[DD-PBE0 on HSE06 geometries] Si-I, N_Si-Sn_Si associate, charge 0, spin 1/2, about C3v symmetry, nucleus: Si with 4 Si at 2.35 to 2.36 Å, 7.78 Å from the atom with the most spin, mean of 3 alike (remark: the isotropic part lacks core polarization): isotropic ²⁹Si hyperfine coupling a = -7.02 MHz, axial ²⁹Si hyperfine coupling b (A∥ = a + 2b) = -0.60 MHz